## an O vacancy holding one H in amorphous Ga-Zn oxide (Ga:Zn = 2:1), charge 0, with H bonded to Zn at 1.76 Å, Ga at 1.80 Å, and 2.64 Å from the nearest O
r²SCAN results
remark: a learned potential made the glass
Q$_B$(H): -0.46 e

## substitutional H on an O site in amorphous tin zinc oxide (Sn/Zn = 1/1), charge 0, with H bonded to Zn at 1.67 Å, Sn at 2.03 Å, and 2.61 Å from the nearest O
r²SCAN results
remark: a learned potential made the glass
Q$_B$(H): -0.45 e

## substitutional H on an O site in amorphous tin zinc oxide (Sn/Zn = 2/1), charge 0, with H bonded to Zn at 1.59 Å, Zn at 1.75 Å, and 2.52 Å from the nearest O
r²SCAN results
remark: a learned potential made the glass
Q$_B$(H): -0.41 e

## substitutional H on an O site in amorphous indium aluminum oxide (In/Al = 2/1), charge 0, with H bonded to Al at 1.77 Å, In at 1.87 Å, and 2.08 Å from the nearest O
r²SCAN results
remark: a learned potential made the glass
Q$_B$(H): -0.58 e

## an O vacancy holding one H in amorphous In-Sn-Zn oxide (In:Sn:Zn = 4:1:1), charge 0, with H bonded to In at 1.89 Å, In at 1.95 Å, and 2.72 Å from the nearest O
r²SCAN results
remark: a learned potential made the glass
Q$_B$(H): -0.46 e